First-principles data

Compound	Case	Method	Remark	Result
gaseous AsMe2	name: dimethylarsenic	ωB97M-V//ωB97X-D3(BJ)	-	As 4p share of the extra electron's orbital in the relaxed anion 92 %; H 1s share of the extra electron's orbital in the relaxed anion 6 %; root-mean-square radius of the extra electron's orbital in the relaxed anion 1.9 Å
gaseous AsH(SiH3)	name: hydrido(silyl)arsenic	ωB97M-V//ωB97X-D3(BJ)	-	As 4p share of the extra electron's orbital in the relaxed anion 90 %; H 1s share of the extra electron's orbital in the relaxed anion 6 %; root-mean-square radius of the extra electron's orbital in the relaxed anion 1.8 Å
gaseous As(O)H	name: hydridooxoarsenic	ωB97M-V//ωB97X-D3(BJ)	-	As 4p share of the extra electron's orbital in the relaxed anion 69 %; O 2p share of the extra electron's orbital in the relaxed anion 27 %; root-mean-square radius of the extra electron's orbital in the relaxed anion 1.8 Å
gaseous AsH2(OSiMe3)	name: (trimethylsiloxy)arsine	ωB97M-V//ωB97X-D3(BJ)	-	As 4p share of the extra electron's orbital in the relaxed anion 72 %; O 2p share of the extra electron's orbital in the relaxed anion 19 %; share of the extra electron's orbital in the relaxed anion that lies outside the free atoms' occupied shells 4 %; root-mean-square radius of the extra electron's orbital in the relaxed anion 2.1 Å
gaseous AsBr2	name: arsenic dibromide	ωB97M-V//ωB97X-D3(BJ)	a ground state's spin is unsure	As 4p share of the extra electron's orbital in the relaxed anion 85 %; Br 4p share of the extra electron's orbital in the relaxed anion 14 %; root-mean-square radius of the extra electron's orbital in the relaxed anion 1.8 Å
gaseous AsH2(SiH3)	name: (silyl)arsine	ωB97M-V//ωB97X-D3(BJ)	the ion is at best metastable	As 4p share of the extra electron's orbital in the relaxed anion 37 %; Si 3p share of the extra electron's orbital in the relaxed anion 36 %; Si 3s share of the extra electron's orbital in the relaxed anion 13 %; H 1s share of the extra electron's orbital in the relaxed anion 8 %; share of the extra electron's orbital in the relaxed anion that lies outside the free atoms' occupied shells 5 %; root-mean-square radius of the extra electron's orbital in the relaxed anion 2.6 Å
gaseous AsH2(OtBu)	name: (tert-butoxy)arsine	ωB97M-V//ωB97X-D3(BJ)	the ion is at best metastable	As 4p share of the extra electron's orbital in the relaxed anion 67 %; O 2p share of the extra electron's orbital in the relaxed anion 21 %; share of the extra electron's orbital in the relaxed anion that lies outside the free atoms' occupied shells 5 %; root-mean-square radius of the extra electron's orbital in the relaxed anion 2.2 Å
gaseous AsH2(NEt2)	name: (diethylamino)arsine	ωB97M-V//ωB97X-D3(BJ)	the ion is at best metastable	As 4p share of the extra electron's orbital in the relaxed anion 78 %; N 2p share of the extra electron's orbital in the relaxed anion 12 %; share of the extra electron's orbital in the relaxed anion that lies outside the free atoms' occupied shells 5 %; root-mean-square radius of the extra electron's orbital in the relaxed anion 2.1 Å
gaseous AsH2(OMe)	name: methoxyarsine	ωB97M-V//ωB97X-D3(BJ)	the ion is at best metastable	As 4p share of the extra electron's orbital in the relaxed anion 67 %; O 2p share of the extra electron's orbital in the relaxed anion 17 %; share of the extra electron's orbital in the relaxed anion that lies outside the free atoms' occupied shells 9 %; root-mean-square radius of the extra electron's orbital in the relaxed anion 2.2 Å
gaseous AsH2Cl	name: chloroarsine	ωB97M-V//ωB97X-D3(BJ)	-	As 4p share of the extra electron's orbital in the relaxed anion 70 %; Cl 3p share of the extra electron's orbital in the relaxed anion 26 %; root-mean-square radius of the extra electron's orbital in the relaxed anion 2.1 Å
gaseous AsHBr	name: bromohydridoarsenic	ωB97M-V//ωB97X-D3(BJ)	-	As 4p share of the extra electron's orbital in the relaxed anion 92 %; Br 4p share of the extra electron's orbital in the relaxed anion 7 %; root-mean-square radius of the extra electron's orbital in the relaxed anion 1.8 Å